Calculated properties

crystal & symmetry & system & theory & remark & result \\
\hline
CHf & I4/mmm, No. 139 & O at the C position (OC), under +1% of biaxial strain in the (001) plane, 1 in 16 & PBE & - & N(E) within ~0.4 eV of E$_F$ 0.157 states/eV per atom \\
AlGa$_2$P$_3$ & P3m1, No. 156 & (11-20) facet, 3.9 Å film & PBE & - & ionization energy 5.74 eV \\
GeSi & Ama2, No. 40 & (010) facet, 16.6 Å film, hydrogen-capped & PBEsol & - & distance between the slab's top and bottom atomic planes, not counting H 15.29 angstrom; smallest separation between two non-hydrogen atoms 2.343 angstrom \\
Mg$_2$O$_3$Zn & Immm, No. 71 & (001) facet, 18.2 Å film & PBE & - & ionization energy 4.39 eV \\
GaO$_4$P & I-4, No. 82 & (100) facet, 4.9 Å film & SCAN & - & electron affinity χ 5.09 eV \\
Ag$_5$Au$_3$ & P-6m2, No. 187 & - & PBE & - & N(E) within ~0.4 eV of E$_F$ 0.302 states/eV per atom \\
HfZrO4 & Pmmn & - & LDA & - & cell volume per atom 10.7 A^3/atom \\
ScLuP2 & P4/mmm, #123 & (110) face, 10.9 Å slab & AM05 & doubtful & work function 4.00 eV \\